| compound | theory | remark | terrace hopping barrier, upper terrace [eV] | barrier to adatom hopping along the ascending step edge, on the lower terrace side [eV] | E_a for step descent by hopping (initial state at the upper step edge) [eV] | Ehrlich–Schwöbel barrier via hopping (saddle-point energy at the step minus that on the terrace) [eV] | E_a for step descent by exchange (initial state at the upper step edge) [eV] | E_ES (exchange), descent saddle relative to terrace saddle [eV] |
|---|---|---|---|---|---|---|---|---|
| a single Cu adatom at a close-packed step, with Ti in every second site of its edge, of Cu(100) | r²SCAN+rVV10 | this method missed its lab check on barriers; the added element's arrangement is assumed | 0.653 | 0.486 | 0.689 | 0.035 | 0.288 | -0.366 |